Calculated properties

- fcc copper, (110) slab, 8.8-Å-thick slab: GGA-PBEsol surface energy 1.89 J/m² [experimental value: Cu (Fm-3m): mean surface energy = 1.725 J/m²]
- CoBi3 (Pnma): r²SCAN density of states within about 0.4 eV of the Fermi level 0.579 states/eV per atom
- zirconia (P42/nmc), (100) slab, 5.4-Å-thick slab: GGA-PBEsol computed band gap 2.58 eV [experimental value: bulk ZrO2 (tetragonal, P42/nmc): band gap = 5.8 eV]
- Hg2MgS2Se (I-4m2), (100) surface, 8.4 Å film: HSE03 ionization potential 6.07 eV